Computed values

SrCa5O6 (strontium calcium oxide) (C2/m); HSE06; lattice thermal conductivity (LTC) along the highest-LTC direction, HSE06-BTE, 600 K: 4.43 W m⁻¹ K⁻¹